Computed values

## Zn₂Co₂Ca [I4/mmm]
DFT (r2SCAN) results
magnetic moment: 0.00 μB/atom